Relaxed structures from a DFT study of gaseous Te(NH2)(NEt2); name: amido(diethylamido)tellurium

They can include metastable forms and fragments. An ion may have rearranged or come apart. Learned potentials proposed many of the starting structures.

The neutral form of Te(NH2)(NEt2) (4 C, 12 H, 2 N and 1 Te atoms, singlet), relaxed in ωB97X-D3(BJ):
19
pbc="F F F"
Te -1.417 0.117 -1.685
N -1.836 1.922 -0.919
H -1.094 2.605 -0.98
H -2.231 1.908 0.011
C -1.282 -1.962 1.049
C -0.209 -0.9 0.851
N 0.06 -0.613 -0.559
C 1.415 -0.135 -0.832
C 1.762 1.238 -0.256
H -1.407 -2.184 2.121
H -1.006 -2.891 0.527
H -2.254 -1.629 0.655
H -0.478 0.015 1.416
H 0.738 -1.261 1.292
H 1.552 -0.122 -1.924
H 2.12 -0.889 -0.434
H 1.622 1.267 0.836
H 1.13 2.022 -0.702
H 2.813 1.492 -0.468

The cation of Te(NH2)(NEt2) (4 C, 12 H, 2 N and 1 Te atoms, charge +1, doublet), relaxed in ωB97X-D3(BJ):
19
pbc="F F F"
Te 0.386 1.629 -1.131
N 1.786 2.218 0.098
H 2.695 2.379 -0.316
H 1.529 2.942 0.756
C 0.017 -0.2 2.157
C 0.825 -0.57 0.914
N 0.148 -0.155 -0.316
C -0.835 -1.079 -0.884
C -1.587 -0.527 -2.082
H -0.093 0.891 2.243
H -0.985 -0.654 2.145
H 0.543 -0.562 3.053
H 1.812 -0.091 0.944
H 0.971 -1.659 0.842
H -1.535 -1.353 -0.076
H -0.288 -1.999 -1.157
H -2.295 -1.284 -2.447
H -0.913 -0.293 -2.922
H -2.181 0.365 -1.822

The anion of Te(NH2)(NEt2) (4 C, 12 H, 2 N and 1 Te atoms, charge -1, doublet), relaxed in ωB97X-D3(BJ):
19
pbc="F F F"
Te -1.325 1.044 -0.814
N -2.334 2.987 -0.492
H -1.631 3.721 -0.469
H -2.765 2.982 0.429
C -1.372 -1.949 1.091
C -0.117 -1.081 1.113
N 0.181 -0.505 -0.184
C 1.543 -0.008 -0.221
C 2.032 0.245 -1.644
H -1.567 -2.39 2.085
H -1.256 -2.765 0.358
H -2.245 -1.349 0.792
H -0.227 -0.304 1.908
H 0.741 -1.712 1.436
H 2.216 -0.758 0.253
H 1.673 0.925 0.379
H 1.399 0.999 -2.136
H 1.974 -0.684 -2.236
H 3.078 0.603 -1.646
